DFT (r2SCAN) run on amorphous In-Zn oxide (In:Zn = 1:2), Zn atom (bonded to 4 O; 3.18 Å from the defect) at interstitial H (charge -1; as H on metal; nearest metals Zn at 1.6 Å, Zn at 1.7 Å, Zn at 3.2 Å, Zn at 3.2 Å and Zn at 3.2 Å) (remark: such values missed their lab check; a learned potential made the glass; usually not the lowest form at this charge) finished: nuclear quadrupole coupling constant C_Q of ⁶⁷Zn = -18.6 MHz, EFG asymmetry parameter η = 0.78
DFT (r2SCAN) run on amorphous InGaZnO4 (cooled at 3 K/ps), Zn atom (bonded to 4 O; 2.60 Å from the defect) at interstitial H (charge -1; as a hydroxyl; nearest metals Zn at 2.5 Å, In at 2.5 Å, Zn at 2.5 Å, In at 2.6 Å and Zn at 2.6 Å) (remark: such values missed their lab check; a learned potential made the glass; it may ionize in a larger cell; metals trap two of the electrons, and in HSE06 such forms are almost never as stable as charge +1; includes a lasting rearrangement of the glass) finished: nuclear quadrupole coupling constant C_Q of ⁶⁷Zn = -16.5 MHz, EFG asymmetry parameter η = 0.29